Computed values

Formula  Symmetry  System  Functional  γ_surf [J/m²]
(11-26) rhombohedral Be1 Mn3 Nb2 surface  R-3m, rhombohedral  NSP calculation  DFT-PBEsol  3.33
V6RuTl  Pm-3  (110) surface  DFT-r2SCAN  2.41
(10-12) hexagonal C1 N4 Ta5 surface  P-6m2, hexagonal  -  DFT-r2SCAN  2.98
MnNiGe  F-43m  (311) surface  DFT-r2SCAN  1.48